Calculated properties

SnGe (P63/mmc) / PBE / average band velocity magnitude at E_F 9.234 10⁵ m/s
Gd2SeP (R-3m), +1.5% biaxial strain in the (0001) plane, other dimensions held / PBE / average band velocity magnitude at E_F 3.694 10⁵ m/s / largest on-site spin moment 6.928 μ_B
HgSnS2 (P4mm) / LDA / average band velocity magnitude at E_F 7.925 10⁵ m/s
Ag2AuSn (P3m1) / r2SCAN / average band velocity magnitude at E_F 10.58 10⁵ m/s
L12-ordered Au3Cu / PBE / average band velocity magnitude at E_F 9.008 10⁵ m/s / isotropically averaged Drude plasma energy 7.187 eV / mean ρ_0 × λ over crystal directions 10.34 10⁻¹⁶ Ω m²
ZrVN2 (P-6m2) / PBE (remark: doubtful) / average band velocity magnitude at E_F 2.954 10⁵ m/s
AgGaOTe (R3m), at 2 GPa / rSCAN (remark: doubtful) / average band velocity magnitude at E_F 6.614 10⁵ m/s
alpha-La / revTPSS (remark: doubtful) / average band velocity magnitude at E_F 2.516 10⁵ m/s